DFT results

Crystal  Space group  Case  Method  Remark  Result  expt.
ordered Si0.5Ge0.5  P-6m2, #187  -  LDA  -  polycrystalline shear modulus in the Voigt-Reuss-Hill approximation 61.42 GPa; Young's modulus E in the Hill approximation 148.7 GPa; elastic stiffness constant C11 178.8 GPa; elastic stiffness constant C12 46.47 GPa; elastic stiffness constant C13 29.27 GPa  -
rutile VO2  P42/mnm, #136  -  PBE  doubtful: it includes the strain energy of another functional's geometry  formation energy from the elements -2.4 eV per atom  formation enthalpy = -713 kJ/mol (tetragonal)
W2MoReS8  P-6m2  at 2 GPa  rev-vdW-DF2  -  computed electronic band gap 0.0 eV  -
Al2InSc2N5  Immm, #71  -  PBEsol  -  m_e* 0.65 m₀  -
NiCoRu2Si8  R-3m, #166  -  r2SCAN  -  DOS within ~0.4 eV of E_F 0.366 states/eV per atom  -
Hg3CdMg2O6  P3m1, #156  -  PET-OMat-S (machine-learned potential)  -  V/N 13 Å3/atom  -
Ge2SiN4  Imma, #74  shear strain of +1.8% between the [001] and [100] directions  LDA  doubtful  direction-averaged hole mass m_h (harmonic mean) 0.912 m₀  -
Ni7Lu3B2  P63/mmc, #194  -  PBE  -  V/N 13 Å3/atom  -
ordered Cd0.875Hg0.125S  Cm, #8  -  HSE06@PBE  -  computed electronic band gap 1.9 eV  -
TiZrZn2O6  C2/m, #12  under biaxial strain of -2% in the (001) plane  PBE  -  direction-averaged hole mass m_h (harmonic mean) 0.920 m₀; strain energy 7.087 meV atom⁻¹; average of the two in-plane principal stresses (tension taken as positive) -4.487 GPa  -
Al4P2AsSb  Pmm2, #25  under biaxial strain of -1% in the (010) plane  PBEsol  -  largest Al–ligand distance in the first coordination shell 2.613 Å; strain perpendicular to the (010) plane 0.681 %  -
Al2PtIr  P4/mmm, #123  -  MACE-MPA-0 (machine-learned potential)  -  polycrystalline shear modulus in the Voigt-Reuss-Hill approximation 84.53 GPa; Young's modulus E in the Hill approximation 227.1 GPa; elastic stiffness constant C11 388.2 GPa; elastic stiffness constant C12 129.3 GPa; elastic stiffness constant C13 202.7 GPa; elastic stiffness constant C33 330.9 GPa  -
Cs2CrCl4  I4/mmm  +1% biaxial strain in the (001) plane  PBEsol  -  lattice constant a 5.084 Å; c-axis lattice parameter 16.38 Å; ρ 3.605 g/cc; average distance from each atom to its closest neighbor 2.735 Å; minimum distance from Cr to its nearest neighbors 2.394 Å; largest Cr–ligand distance in the first coordination shell 2.542 Å  unstrained Cs2CrCl4 (tetragonal, I4/mmm): a = 5.215, c = 16.46 Å
VLiO2  R3m, #160  -  PBE  doubtful  V/N 9 Å3/atom  -
CuSbS2O8  Pm, #6  under biaxial strain of -2.4% in the (001) plane  PBEsol  -  strain energy 5.257 meV atom⁻¹; average of the two in-plane principal stresses (tension taken as positive) -2.396 GPa  -
KScZr2O6  Amm2  -  r2SCAN  doubtful: it includes the strain energy of another functional's geometry  formation energy from the elements -3.3 eV per atom  -
AlGa2P3  P3m1, #156  -  B3LYP  -  computed minimum direct band gap 3.208 eV  -
Nb2TaSrO6  Amm2, #38  -  MACE-MPA-0 (machine-learned potential)  -  lowest optical phonon frequency at Γ (imaginary shown as negative) 65.94 cm⁻¹  -
TiO2  P6222  -2% biaxial strain in the (10-10) plane  GLLB-SC  -  computed minimum direct band gap 5.910 eV  unstrained TiO2 (anatase, I41/amd): smallest direct gap = 3.5 eV
CdTe  P63/mmc, #194  -  r2SCAN+rVV10  doubtful: it includes the strain energy of another functional's geometry  formation energy from the elements -0.4 eV per atom  CdTe (F-43m): formation enthalpy = -92 kJ/mol (298 K)
AlGaO3  R32, #155  -  LDA  -  formation energy from the elements -2.7 eV per atom  -
Ti3LiSe6  P-3m1, #164  -  PBE+D3(BJ)  -  computed electronic band gap 0.0 eV  -
MoTa3Te8  P-6m2, #187  -  LDA  doubtful: it includes the strain energy of another functional's geometry  formation energy from the elements -0.3 eV per atom  -
Mn3O4  Fdd2  -  PBEsol  -  maximum site-projected spin moment 4.128 Bohr magnetons  Mn3O4 (hausmannite, I41/amd): ordered moment = 3.17 μB (for Mn, 29 K, octahedral B' site)